Computed values

reaction HfH(cyclo[CCHCHCHCH])Cp(NH)Cl* → Hf(cyclo[CCHCHCHCH])Cp(NH)Cl* + H* on Hf/N-terminated HfN(100); r2SCAN+rVV10//rev-vdW-DF2 (remark: the same calculation in rev-vdW-DF2 missed its lab check; the saddle has no imaginary mode on a rigid slab); E<sub>TS</sub> − E<sub>IS</sub>, with the adsorbed reactant as initial state 1.01 eV
bond-breaking step that turns adsorbed CHCHNH into adsorbed CHCHN plus hydrogen adatom on Co/Si-terminated CoSi<sub>2</sub>(110); RPBE//rev-vdW-DF2; E<sub>TS</sub> − E<sub>IS</sub>, with the adsorbed reactant as initial state 1.43 eV
reaction cyclo[CCCHCHCH]* → CCHCHCHC* on Al/Cu-terminated θ-CuAl2(101); optB88-vdW//rev-vdW-DF2 (remark: the same calculation in rev-vdW-DF2 missed its lab check); E<sub>TS</sub> − E<sub>IS</sub>, with the adsorbed reactant as initial state 1.53 eV
reaction MoH2Cp2* → MoH2(Cp)* + (Cp)* on Mo(110) precovered with 1.7 (Cp) per nm², 1.75 nm² cell; r2SCAN+rVV10//rev-vdW-DF2 (remark: the same calculation in rev-vdW-DF2 missed its lab check on clean surfaces' barriers; an adsorbate's ring lies on the surface, and has nearly left its metal); E<sub>TS</sub> − E<sub>IS</sub>, with the adsorbed reactant as initial state 0.33 eV
bond-breaking step that turns adsorbed Al(CH<sub>3</sub>)<sub>2</sub>ClF into adsorbed Al(CH<sub>3</sub>)<sub>2</sub>F plus chlorine adatom on Al/Ru-terminated RuAl(110); RPBE//rev-vdW-DF2 (remark: an adsorbate has partly split); E<sub>TS</sub> − E<sub>IS</sub>, with the adsorbed reactant as initial state 0.00 eV
breakdown of HCOOH* into HCO* and OH* on an Rh(111) surface carrying a preadsorbed F layer of 9.9 atoms per nm², 1.01 nm² cell; rev-vdW-DF2 (remark: this method missed its lab check on clean surfaces' barriers; the layer rearranges into a higher form than its reference, and a lower one may exist); E<sub>TS</sub> − E<sub>IS</sub>, with the adsorbed reactant as initial state 1.97 eV; reverse barrier height, E<sub>b</sub>,rev, from products at infinite separation on the surface 0.86 eV; transition-state energy relative to the gas-phase reactant 0.53 eV
the reaction BH2OC(CH3)(CHC(CH3)(O))* → BHOC(CH3)(CHC(CH3)(O))* + H* on Ir(111); r2SCAN+rVV10//rev-vdW-DF2 (remark: the same calculation in rev-vdW-DF2 missed its lab check; a lower, chelated state may have been missed; the barrier may be far too high, as the path may not begin at the reactant's lowest pose; an earlier saddle may be higher); E<sub>TS</sub> − E<sub>IS</sub>, with the adsorbed reactant as initial state 0.46 eV
adsorbed Ru(acac)2(CO)<sub>2</sub> → adsorbed Ru(acac)(CO)<sub>2</sub> + adsorbed acac on Ru(10-15) pre-covered by H at 8.9 nm⁻², 1.69 nm² cell, acac: acetylacetonate; rev-vdW-DF2 (remark: this method missed its lab check on clean surfaces' barriers; the barrier may be too high, as the path starts above the reactants' lowest state; DFT didn't follow the whole path); E<sub>TS</sub> − E<sub>IS</sub>, with the adsorbed reactant as initial state 0.57 eV
the reaction CCHCHCHCHC* → CCHCHCCHC* + H* on Mo/Si-terminated tetragonal MoSi2(110); r2SCAN+rVV10//rev-vdW-DF2 (remark: the same calculation in rev-vdW-DF2 missed its lab check; the barrier may be too low, as DFT didn't follow the whole path); E<sub>TS</sub> − E<sub>IS</sub>, with the adsorbed reactant as initial state 1.02 eV
reaction ScCp2Cl* → ScCp2* + Cl* on Al/Sc-terminated Al3Sc(111) precovered with 3.4 CH3CH(CH2)CH3 per nm², 2.03 nm² cell; rev-vdW-DF2 (remark: this method missed its lab check on clean surfaces' barriers; the barrier may be too high, as the path starts above the reactants' lowest state); E<sub>TS</sub> − E<sub>IS</sub>, with the adsorbed reactant as initial state 1.50 eV; transition-state energy relative to the gas-phase reactant 0.98 eV
the reaction Si(CH3)2(N(C(CH3)(NCH3))(CH3))* → Si(CH3)(N(C(CH3)(NCH3))(CH3))* + CH3* on Co(0001); rev-vdW-DF2 (remark: this method missed its lab check); E<sub>TS</sub> − E<sub>IS</sub>, with the adsorbed reactant as initial state 0.66 eV
the reaction CH3CNCH3* → CH3N* + CH3C* on Al-terminated NiAl(100); RPBE//rev-vdW-DF2; E<sub>TS</sub> − E<sub>IS</sub>, with the adsorbed reactant as initial state 0.85 eV
reaction [CH3][N]1[SiH2]2[N]([CH3])[C]12[CH3]* → cyclo[C(CH3)(NCH3)N(CH3)SiH2]* on Ni/Si-terminated NiSi(010) (axes b < a < c); r2SCAN+rVV10//rev-vdW-DF2 (remark: the same calculation in rev-vdW-DF2 missed its lab check; a bond is so stretched that an adsorbate may be little more than its pieces; further bonds break past the saddle; the top lies below the separated reactants or products); E<sub>TS</sub> − E<sub>IS</sub>, with the adsorbed reactant as initial state 0.33 eV
reaction PtCl2(CO)2* → PtCl2(CO)* + CO* on Si-terminated PtSi(011) (axes b < a < c) precovered with 5.7 Cl per nm², 1.58 nm² cell; rev-vdW-DF2 (remark: this method missed its lab check on clean surfaces' barriers; the saddle has no imaginary mode on a rigid slab; the surface itself rearranges; the layer rearranges into a higher form than its reference, and a lower one may exist); E<sub>TS</sub> − E<sub>IS</sub>, with the adsorbed reactant as initial state 1.19 eV; transition-state energy relative to the gas-phase reactant 0.77 eV
SiCl<sub>3</sub>* dissociation to SiCl<sub>2</sub>* + Cl* on the Ru/Si termination of CsCl-type RuSi(110), Si-precovered at 14.4 nm⁻², 0.97 nm² cell; optB88-vdW//rev-vdW-DF2 (remark: the same calculation in rev-vdW-DF2 missed its lab check on clean surfaces' barriers); E<sub>TS</sub> − E<sub>IS</sub>, with the adsorbed reactant as initial state 0.67 eV
Si<sub>3</sub>H<sub>8</sub>* dissociation to SiH<sub>3</sub>SiHSiH<sub>3</sub>* and H* on the Co/Si-terminated CoSi(100) surface at a preadsorbed PF<sub>3</sub> coverage of 4.3 nm⁻², 1.17 nm² cell; optB88-vdW//rev-vdW-DF2 (remark: the same calculation in rev-vdW-DF2 missed its lab check on clean surfaces' barriers; further bonds break past the saddle); E<sub>TS</sub> − E<sub>IS</sub>, with the adsorbed reactant as initial state 1.43 eV; transition-state energy relative to the gas-phase reactant 0.18 eV
dissociation of adsorbed Al(dmap)I2 into adsorbed AlI<sub>2</sub> and adsorbed dmap on Al-terminated Ni<sub>2</sub>Al<sub>3</sub>(10-11), dmap: 1-dimethylamino-2-propoxide; r2SCAN+rVV10//rev-vdW-DF2 (remark: the same calculation in rev-vdW-DF2 missed its lab check; the barrier may be far too high, as the path may not begin at the reactant's lowest pose; DFT didn't follow the whole path; further bonds break past the saddle); E<sub>TS</sub> − E<sub>IS</sub>, with the adsorbed reactant as initial state 0.90 eV; transition-state energy relative to the gas-phase reactant -1.20 eV
the reaction Pt(MeCp)(CH3)3* → Pt(cyclo[C(CH2)CHCHCHCH])(CH3)3* + H* on Pt(111); rev-vdW-DF2 (remark: this method missed its lab check); E<sub>TS</sub> − E<sub>IS</sub>, with the adsorbed reactant as initial state 0.82 eV; transition-state energy relative to the gas-phase reactant -0.64 eV